Task: estimate the PBE+U result for rhombohedral Cr3BiLi4O8 [R-3m].
Answer: unit cell dimension a 6.226 Å and unit-cell edge length c 14.86 Å

Q: What does HSE06@PBE give for rhombohedral AlBAs2 [R3m] (+2.4% uniaxial strain along [1-100])?
A: The calculated bandgap energy is 0.97 eV.

Task: estimate the GFN1-xTB (tight binding) result for In3P2As [P3m1].
Answer: lowest q = 0 optical phonon frequency ν_opt (minus sign if imaginary) 29.29 1/cm

Task: estimate the PBEsol result for orthorhombic yttrium monoaluminate (YAlO3) [Imma].
Answer: polycrystalline transverse sound velocity 4.392 km/s and Debye temperature (elastic) 674.4 K
Measurements on YAlO3 (perovskite structure, Pnma) find a transverse speed of sound of 4.57 km/s (polycrystal).

Task: estimate the SevenNet-l3i5 (machine-learned potential) result for HfCrN2 [P-3m1].
Answer: lowest q = 0 optical phonon frequency ν_opt (minus sign if imaginary) 100.2 1/cm

Task: estimate the PBE result for trigonal AgLaOTe [P3m1].
Answer: E_form -1.50 eV per atom

Q: What does PBEsol give for spinel Ni2ZnO4 (spins ferromagnetic)?
A: The density of electronic states g(E) within roughly 0.4 eV on either side of the Fermi level is 0.560 states/eV per atom, the spin polarization around the Fermi energy is 77.13 % and the maximum atom-resolved spin moment is 0.744 μB.

Task: estimate the MACE-MPA-0 (machine-learned potential) result for tetragonal TiPbAg2O4 [I-4m2].
Answer: E_form -1.36 eV per atom

Task: estimate the r²SCAN result for HgTe [P3221] (-0.5% biaxial strain in the (0001) plane) (remark: doubtful).
Answer: mean clamped-ion dielectric constant 12.41 and isotropically averaged refractive index n(λ → ∞) 3.523
Measurements on unstrained HgTe (F-43m) find an electronic permittivity of 15.2 (300 K) and a refractive index of 3.7.

Task: estimate the PBEsol result for monoclinic NbTaO5 [P21/m] (+1.12% shear strain between [010] and [100]).
Answer: calculated bandgap energy 2.07 eV

Q: What does r²SCAN give for hexagonal Mo3W4N7 [P-6m2] (-1.2% biaxial strain in the (11-20) plane)?
A: The density of electronic states g(E) within roughly 0.4 eV on either side of the Fermi level is 0.529 states/eV per atom, the strain energy is 7.380 meV per atom and the average in-plane normal stress (+ tensile, − compressive) is -9.730 GPa.

Q: What does r2SCAN+rVV10 give for rhombohedral CrTiN2 [R-3m] (remark: doubtful)?
A: The mean atomic volume is 9.2 Å³ per atom.

Task: estimate the PBEsol result for tetragonal barium dioxide (+1% uniaxial strain along [100]).
Answer: lowest q = 0 optical phonon frequency ν_opt (minus sign if imaginary) 153.0 1/cm, mean clamped-ion dielectric constant 3.670 and isotropically averaged refractive index n(λ → ∞) 1.916
As measured, unstrained BaO2 (I4/mmm) has a refractive index of 1.775 (at 589 nm, middle principal value).

Q: What does PBE+U give for tetragonal ReCo3Sr4O12 [P4/mmm]?
A: The mean atomic volume is 12.3 Å³ per atom.

Task: estimate the PBEsol result for tetragonal Sn4SeTe3 [P4/mmm] (-4.5% biaxial strain in the (001) plane).
Answer: lowest q = 0 optical phonon frequency ν_opt (minus sign if imaginary) 15.67 1/cm

Task: estimate the GW (G0W0 from LDA) result for rock-salt CsF [Fm-3m].
Answer: calculated bandgap energy 8.25 eV
When it is measured, the band gap is 10.0 eV.